First-principles data

AgBa6Mg5 (Cmmm) was studied in HISS, where its calculated band gap equals 0.00 eV.
A substitutional Zn impurity at the Ga site in AlCuGaHf (Pmmm) (1 in 8) was studied in GGA-PBEsol, where its substitution energy equals 0.57 eV.
Cu3GeMg2 (P63/mmc) was studied in HSE, where its density of states within about 0.4 eV of the Fermi level equals 0.170 states/eV per atom.
A substitutional Al impurity at the Si site (next to 1 Ge and 3 Si) in GeSi2Sn (P2/m) (1 in 16) was studied in HSE, where its substitution energy equals -0.20 eV.